Calculated properties

InSn2Bi in R3m by r2SCAN+rVV10 → formation energy from the elements 0.11 eV/atom
PbMgCrCl6 in Cc by r2SCAN+U+rVV10 → E_hull 34 meV atom⁻¹, ρ 3.67 g cm⁻³, ΔE_f with SOC -1.561 eV/atom
LaYbSn in I4/mmm, 119Sn Mössbauer spectrum by DFT (r2SCAN) → Sn isomer shift δ (vs. CaSnO3 or SnO2) 1.79 mm/s, Sn Mössbauer ΔE_Q 0.09 mm/s, principal component of the electric field gradient at the tin site -1.12 ×10²¹ V/m², Sn-site field-gradient asymmetry parameter 0.00
InRhCl6 in C2 by r2SCAN+rVV10 shifted to the HSE06 gap → n(589 nm) nearly ⊥ ab 2.01, 589 nm refractive index along an indicatrix axis inclined at 4° to a 2.09, RI at 589 nm (along b) 2.09
YRh2Ge2 in P4/nmm by DFT (r2SCAN) → absorptive part of the interband relative permittivity at 3 eV 9.1, absorptive part of the interband relative permittivity at 5 eV 7.2
Ca2Fe22O33 in P1 by r2SCAN+U → ⟨q_Bader⟩(Ca) 1.62 e, ⟨q_Bader⟩(Fe) 1.80 e, ⟨q_Bader⟩(O) -1.30 e
K2ScUSe4 in P2/m by r2SCAN+rVV10 → electronic density of states at the Fermi level N(E_F) 0.069 per eV per atom
SrPd4SnP2 in P4/mmm by DFT (r2SCAN) → unscreened free-electron (Drude) plasma energy 4.69 eV, smallest principal Drude plasma energy ħω_p 3.96 eV, lowest plasmon energy ħω_pl 14.17 eV, −Re(ε)/Im(ε) at a wavelength of 633 nm 0.57, solar-weighted absorptance of an optically thick sample 43 %, luminous transmittance of a 10 nm thick film 46 %
Rb2MnBrCl5 in I4mm by r2SCAN+U+rVV10 → electron effective mass 1.50 m₀
LaRh6Ga12 in R-3m by DFT (r2SCAN) → absorptive part of the interband relative permittivity at 3 eV 15, absorptive part of the interband relative permittivity at 5 eV 9.3
Sc6FeIn2 in P-62m by DFT (r2SCAN) → d_NN(Sc–Fe) 2.63 angstrom, d_NN(Sc–In) 3.07 angstrom
ErCu(TeO3)2Br in P21/c by DFT (r2SCAN) → incompressibility 54 GPa
LaYPTe in R3m by r2SCAN+rVV10 → La 5d partial density of states at the Fermi level per eV per La atom 0.89, La 4f partial density of states at the Fermi level per eV per La atom 0.092, Y 4d partial density of states at the Fermi level per eV per Y atom 0.99, P 3p partial density of states at the Fermi level per eV per P atom 0.061, Te 5s partial density of states at the Fermi level per eV per Te atom 0.004, Te 5p partial density of states at the Fermi level per eV per Te atom 0.058
MgAg2Ge in P4/mmm by DFT (r2SCAN) → 400–700 nm absorption cross section per volume of a sphere in water in the small-particle limit 15 μm²/μm³, 700–1350 nm absorption cross section per volume of a sphere in water in the small-particle limit 5.2 μm²/μm³
Hf4PdC3 in R-3m by DFT (r2SCAN) → d_NN(Hf–C) 2.24 angstrom, d_NN(Hf–Pd) 2.86 angstrom
Cs2Pd3USe6 in Fmmm by r2SCAN+rVV10 → saturation magnetization 0.067 T
Ti2FePt2CuAl2 in P-4m2 by DFT (r2SCAN) → unsigned on-site spin magnetic moment (Fe, w/ SOC) 2.21 μ_B
NaBa2TcN4 in Pmmn by DFT (r2SCAN) → Ba 5p orbital occupancy per atom 5.9, centroid of the occupied Ba 5p PDOS (E_VBM = 0) -11.94 eV, Tc 4d orbital occupancy per atom 4.7, centroid of the occupied Tc 4d PDOS (E_VBM = 0) -4.06 eV, N 2p orbital occupancy per atom 4.3, centroid of the occupied N 2p PDOS (E_VBM = 0) -1.94 eV
Zr3Ag4 in I4/mmm by DFT (r2SCAN) (remark: metallic, and in good metals electrons carry most of the heat) → ratio of bulk to shear moduli (K/G) 2.45, longitudinal elastic wave velocity (v_l) 4.61 km s⁻¹, sound velocity v_T (shear mode) 2.37 km s⁻¹, Debye sound velocity v_D 2.65 km s⁻¹, Θ_D 293 K, minimum lattice thermal conductivity 0.72 W m⁻¹ K⁻¹
Pd4Pt2Au in C2/m by DFT (r2SCAN) → Pt magnetic moment 0.26 μ_B, Au magnetic moment 0.04 μ_B
Rb2MgPa2Se6 in C2/m by r2SCAN+rVV10 shifted to the HSE06 gap → refractive index along c* at a wavelength of 589 nm 2.12, RI at 589 nm (along b) 2.31, index of refraction along a at a wavelength of 589 nm 2.34
La4GaSbN in Cmcm by r2SCAN+rVV10 → absorptive part of the interband relative permittivity at 3 eV 8.4, absorptive part of the interband relative permittivity at 5 eV 7.9
ordered Cs0.5K0.5Au in Amm2 by r2SCAN shifted to the HSE06 gap + SOC → calculated optical absorption onset relative to E_g 0.28 eV, photon energy at which the direct absorption coefficient reaches 10 μm⁻¹ 1.18 eV, optical absorption coefficient for vertical transitions at a wavelength of 589 nm 29 per μm, limiting efficiency of a 0.5-micrometre-thick solar cell based on the direct absorption spectrum 0.3 %
ThRh2B2C in I4/mmm by DFT (r2SCAN) → absorptive part of the interband relative permittivity at 0.5 eV 5.4, absorptive part of the interband relative permittivity at 0.75 eV 8.4, absorptive part of the interband relative permittivity at 1 eV 13, absorptive part of the interband relative permittivity at 1.25 eV 18, absorptive part of the interband relative permittivity at 1.5 eV 21, absorptive part of the interband relative permittivity at 2 eV 21